Al7GaN8 (space group No. 8) / LDA / lattice constant a: 20.64 Å / lattice constant b: 3.102 Å / lattice constant c: 5.371 Å / β of the conventional cell: 105.1 °
Al4Sr (space group No. 139), cesium-for-strontium substitution, 1 in 5 / PBEsol / lattice constant a: 4.431 Å / lattice constant c: 11.33 Å / mean distance from the doped site to its 16 nearest neighbours: 3.512 Å / change in volume per atom: 2.121 %